Calculated properties

tungsten diselenide, recoiling W atom, 2H stacking, CN = 6 (Se), 150-atom cell, 0 K, cell parameters from r2SCAN+rVV10, launched about 3° from a bond line, towards the bonded atom, 3° off the nearest bond, 131° to c, miss distance 0.1 Å from the Se atom 2.5 Å in front, one MD trajectory, 17.2 eV PKA by r2SCAN molecular dynamics -> final number of selenium vacancies (V_Se) 1, final number of tungsten vacancies (V_W) 0.00, number of displaced atoms remaining (interstitial, off-site or antisite) 1, number of replacement atoms (excluding antisites) 0.00, final PKA distance d_final from its starting site 0.2 Å